Simulation summary

## GeSe glass, reaction Ge-Ge + H2S → Ge-SH + H-Ge of one molecule with one Ge-Ge bond, at one 2.5 Å bond picked for a low product and as typical, with the attacked Ge bonded to 3 Se and 1 Ge, and the leaving Ge to 4 Ge at angles of 82°, 107° and 112° to the bond
r²SCAN+rVV10 results
remark: barely checked against measurements; a learned potential made the glass; probably about 0.2 eV too low, to judge by coupled cluster on molecules
transition state energy E_TS (referenced to the free gas and pristine glass): 1.73 eV
activation barrier ΔE‡ referenced to the molecule's most stable precursor state at the bond: 0.77 eV

## pristine platinum (111) substrate, Cl atom (bonded to 3 Pt of the surface) of the adsorbed product of the step AlCl3 → AlCl2* + Cl*, adsorbed at an areal density of 0.94/nm²
r²SCAN+rVV10 results
remark: the program warned about the relaxation's electronic state; the product may have lower forms
smallest r(Cl–Pt) to a substrate atom: 2.43 Å
d_max(Cl–Pt_surf): 2.48 Å
vertical distance above the highest heavy atom of the adsorbate-free surface: 1.7 Å

## amorphous indium gallium zinc oxide with an atomic ratio of In:Ga:Zn = 3:1:2, Zn atom (neighbours O at 1.94, 2.04 and 2.06 Å; H at 1.62 Å; nearest metal In at 3.02 Å; 1.62 Å from the defect) at an O vacancy holding one H (charge -1; as H on metal; the missing O was bonded to 1 In, 1 Ga and 2 Zn; nearest metals Ga at 2.0 Å, Zn at 2.1 Å, Zn at 2.1 Å, In at 2.5 Å and Ga at 3.3 Å)
LAK ΔSCF on r²SCAN geometries results
remark: not checked against measurements; a learned potential made the glass; it may ionize in a larger cell; metals trap two of the electrons, and in HSE06 such forms are almost never as stable as charge +1; without the cell's charged background, about 0.2 eV higher per unit of positive charge
XPS chemical shift ΔE_b of the Zn 2p level relative to its mean in the defect-free film: 0.09 eV

## Cu (Fm-3m), Co_Cu-H_i pair, 1.63 Å pair in a 108-site cell, 3 host atoms common to both first shells, H–Cu coordination number 3
r2SCAN results
change in total relaxation volume on association of the two defects: 0.9 Å3
maximum displacement d_max of the host atoms: 0.10 Å
Co Bader charge: 0.24 e
minimum Co-Cu distance: 2.48 Å
Co off-site displacement: 0.08 Å
H Bader charge: -0.29 e

## OH-functionalized amorphous SiO₂ at 4.1 OH/nm², etch step (*O)SiF3 + CHF3(g) → *OCHF2 + SiF4(g) (CHF3 breaking the last Si-O back bond; once the site has reacted with 2 HF), reaction site: Si, initial bonds to F: 1.56, 1.57 and 1.57 Å, to O: 1.60 Å, bond broken: 1.60 Å, cell area: 1.45 nm²
r²SCAN+rVV10 results
remark: one patch of a glass that a learned potential made; one site of one small amorphous model; the saddle may be that of another motion; the surface is metastable, as it has a lower form; so low a frequency is only rough
lower limit of the transition-state imaginary vibrational frequency: 107 cm-1

## MoCp2Cl2 adsorbed on Mo(110) precovered with 14.3 Al per nm², A = 1.75 nm²
r²SCAN+rVV10//rev-vdW-DF2 results
remark: the same calculation in rev-vdW-DF2 missed its lab check on clean surfaces; an adsorbed state may be short-lived; it may split as it lands; the clean surface was searched harder than the layer; it binds differently on the clean surface
adsorption energy penalty vs. the clean surface (positive = weaker binding): 1.88 eV

## cubic TiSrO₃ (Pm-3m), Ba_Sr defect
r2SCAN results
Bader charge of the Ba atom in charge state 0: 1.55 e

## Co (P6₃/mmc), brittle cleavage along a (0001) sheet of Ir solutes occupying Co lattice sites, Ir areal density 4.78 nm⁻², i.e. 1 per 4 in-plane primitive cells, uncharged cell, interlayer spacing 1.98 Å at the cut
PBEsol results
energy per unit area to pull the two half-crystals rigidly apart by 2.2 Å: 4.656 J m⁻²
decohesion energy for complete rigid separation: 4.967 J m⁻²

## Ge, Cd_Ge defect, at the measured lattice, charge 0, spin 1, about C3v symmetry, nucleus: Ge with 3 Ge at 2.41 to 2.44 Å and 1 Cd at 2.57 Å, with the most spin, mean of 3 alike
r²SCAN on HSE06 geometries results
remark: probably depends on the cell's size; sensitive to the k-mesh; the isotropic part lacks core polarization
a_iso(⁷³Ge): -9.57 MHz
uniaxial part (A∥ − A_iso)/2 of the Ge-73 hyperfine tensor: -4.40 MHz

## FSG (SiOF) with 7 at.% F (modeled as Si₃₆F₈O₆₈), reaction Si-F + H2S → Si-SH + HF of one molecule with one Si-F bond, attack at a single representative 1.58 Å bond, on a four-coordinate Si with F at 1.58 Å and O at 1.60, 1.60 and 1.62 Å, departing F bound to 1 Si
PBE0-D3(BJ) on r²SCAN+rVV10 geometries results
remark: not checked against measurements; the glass is a bond-switching model
pre-reaction complex (PRC) formation energy from the free gas molecule and the empty glass host: -0.50 eV

## gas-phase dissociative electron attachment e⁻ + La(NEtMe)2(OH) → La(NEtMe)2 + OH⁻
B2GP-PLYP-D3(BJ)//ωB97X-D3(BJ) results
remark: not checked against measurements
E_th (thermochemical, 0 K): 3.49 eV

## F on O's site in amorphous InGaZnO4 of low density (4.75 g/cm³), mean over sites
HISS + transition-state theory with r²SCAN prefactors results
remark: a learned potential made the glass; not checked against measurements; a lower hop is often missed; one hop doesn't show how mobile it is
log10 of the F jump frequency per second via the lowest-barrier path, q = +1, at 100 °C: -10.3
log10 of the F jump frequency per second via the lowest-barrier path, q = +1, at 250 °C: -3.5
log10 of the F jump frequency per second via the lowest-barrier path, q = +1, at 400 °C: 0.2

## Ir(Me-amd)(CO)2 adsorbed on Ir(111) precovered with 11.2 Al per nm², 1.61 nm² cell, Me-amd: N,N'-dimethylacetamidinate
optB88-vdW//rev-vdW-DF2 results
remark: the same calculation in rev-vdW-DF2 missed its lab check on clean surfaces; the surface itself rearranges; an adsorbed state may be short-lived; the search may have missed a lower arrangement of the layer; it binds differently on the clean surface
adsorption energy penalty vs. the clean surface (positive = weaker binding): -0.81 eV

## ZnSe, P_Zn defect, defects of charge +1 at 1×10²⁰ cm⁻³, 300 K, single-mode relaxation time approximation, no scattering by free electrons or holes
PBEsol (partly with r²SCAN force constants) + T-matrix and Boltzmann transport results
remark: the same calculation in r2SCAN missed its lab check on dopants that give free carriers; the defect's scattering is probably a little low; from a small supercell, whose images affect the defect strongly
frequency below which phonons contribute 50% of κ_L: 1.7 THz
phonon MFP Λ at κ_cum/κ_L = 50%: 55 nm

## the reaction Si2H6* → SiH3SiH2* + H* on Si-terminated TaSi2(10-12) precovered with 11.8 Si per nm², 1.53 nm² cell
harmonic transition-state theory on r²SCAN+rVV10//rev-vdW-DF2 results
remark: the same calculation in rev-vdW-DF2 missed its lab check on clean surfaces' barriers
lg(k_fwd/s⁻¹) at 200 °C: 6.4
lg(k_fwd/s⁻¹) at 300 °C: 7.4
lg(k_fwd/s⁻¹) at 400 °C: 8.1
log10(k_rev/s⁻¹) at 300 °C, per site at unit coverages: -4.8
log10 of the reactive sticking coefficient at 300 °C: -4.3

## Al (Fm-3m), random substitution of aluminum by titanium, 5.8 defects per 100 lattice sites
PBEsol results
root mean square deviation (RMSD) of atomic positions from the lattice sites: 0.05 Å
largest principal lattice strain in any cell vs. the perfect crystal at the same volume (±2 points): 0.6 %